First-principles data

When Al3Zn2Sr3 (Cmcm) is calculated with r2SCAN, the volume per atom is 26.8 Å³ per atom.
We ran r2SCAN on VAg2RbO4 (I-42m) and found that its minimum vanadium–oxygen bond distance d_min is 1.73 Å, its minimum silver–oxygen bond distance d_min is 2.33 Å and its minimum rubidium–oxygen bond distance d_min is 2.91 Å.
We ran r²SCAN+rVV10 on SbTe3 (Pmmm) and found that its resistivity–mean free path product along the worst axis is 13.3 ×10⁻¹⁶ Ω m².
When MgP8N14 (Cmcm) is calculated with r2SCAN, the electron DOS mass mde is 0.86 m₀, the Nc at 300 K is 2e+19 cm⁻³, the energy distance from the lowest conduction band to the next is 0.12 eV, the mh* is 2.9 m₀, the hole density-of-states effective mass is 6.2 m₀ and the effective density of states at the valence band edge at 300 K is 3.9e+20 cm⁻³.
We ran r²SCAN+rVV10 on C13H17ClN2O (P-1) and found that its volume per atom is 8.9 Å³ per atom.
When Sn2IrY6 (P-62m) is calculated with r2SCAN, the minimum yttrium–iridium bond distance d_min is 2.92 Å and the minimum yttrium–tin bond distance d_min is 3.18 Å.
When In2MnLiCl5 (Cmc21) is calculated with r²SCAN+U+rVV10, the electron DOS mass mde is 1.5 m₀, the Nc at 300 K is 4.5e+19 cm⁻³, the energy difference from the first conduction band to the next with the same spin is 0.34 eV, the mh* is 1.3 m₀, the hole density-of-states effective mass is 1.9 m₀ and the effective density of states at the valence band edge at 300 K is 6.7e+19 cm⁻³.
We ran r2SCAN on WRhPt6 (I4/mmm) and found that its σ_abs/V for a small spherical nanoparticle in water at λ = 400–700 nm is 9.6 μm²/μm³ and its σ_abs/V for a small spherical nanoparticle in water at λ = 700–1350 nm is 2.4 μm²/μm³.
We ran HSE06 on C9H3N3 (C2/c) and found that its calculated lowest direct bandgap is 4.11 eV and its calculated SOC-corrected band gap is 4.11 eV.
We ran r²SCAN+U+rVV10 shifted to the HSE06 gap on TlMoCl5 (P-1) and found that its calculated offset of the absorption onset above the band gap is 0.50 eV, its energy at which direct absorption first reaches 10 per micrometre is 2.44 eV, its direct contribution to the absorption coefficient at 589 nm is 2.5 per μm and its ideal solar cell efficiency η (thickness L = 0.5 μm, direct absorption) is 18.4 %.
We ran r²SCAN shifted to the HSE06 gap on BiTeO3F (Pca21) and found that its energy at which direct absorption first reaches 1 per micrometre is 4.56 eV, its calculated offset of the absorption onset above the band gap is 0.00 eV, its energy at which direct absorption first reaches 10 per micrometre is 5.05 eV, its direct contribution to the absorption coefficient at 589 nm is 0.00 per μm and its ideal solar cell efficiency η (thickness L = 0.5 μm, direct absorption) is 0.0 %.
We ran r²SCAN shifted to the HSE06 gap on TiAgO3 (P-1) and found that its n(589 nm) at 27° from the a axis is 2.08, its n at 589 nm along the indicatrix axis 37° from the crystallographic c axis is 2.47 and its refractive index at 589 nm in a direction 18° from the b axis is 2.97.
We ran r2SCAN on PuScHgO6 (P-31c) and found that its valence-band separation Ev1 − Ev2 within the VBM spin channel is 0.07 eV.
We ran r²SCAN+rVV10 on C4H4BrN2O3Rb (P21/c) and found that its rubidium 4p occupation number per atom is 6.0, its barycentre of the filled part of the Rb 4p band referenced to the valence band edge Ev is -8.82 eV, its carbon 2p occupation number per atom is 2.1, its barycentre of the filled part of the C 2p band referenced to the valence band edge Ev is -6.45 eV, its oxygen 2p occupation number per atom is 4.7 and its barycentre of the filled part of the O 2p band referenced to the valence band edge Ev is -3.59 eV.
We ran r2SCAN on Ga3Zr5S (P63/mcm) and found that its imaginary dielectric function ε2 (interband only) at 3 eV is 13 and its imaginary dielectric function ε2 (interband only) at 5 eV is 12.
When the 119Sn Mössbauer parameters of PbSnAs2O8 (C2/m) is calculated with r2SCAN, the tin isomer shift referenced to SnO2 or CaSnO3 is -0.05 mm/s, the ΔEQ(Sn) is 0.51 mm/s, the Sn-site Vzz is -6.13 ×10²¹ V/m² and the electric field gradient asymmetry η at the tin nucleus is 0.09.